WV₂ [Fd-3m], with the lattice vectors of TaV₂
functional: HSE
mean density of states in a window of roughly ±0.2 eV centred on EF: 0.372 states/eV per atom

Nb₂MoNi [P4/mmm]
functional: AM05
cell volume per atom: 15.3 Å³ per atom

Ba₂SiS₄ [P2₁/m], with the lattice vectors of Sr₂SiS₄
functional: r²SCAN
remark: without LO-TO splitting
highest-frequency Γ mode without LO–TO splitting: 557 cm^-1

MoP₂ [C2/m], under an applied pressure of 6 GPa
functional: HSE
mean density of states in a window of roughly ±0.2 eV centred on EF: 0.113 states/eV per atom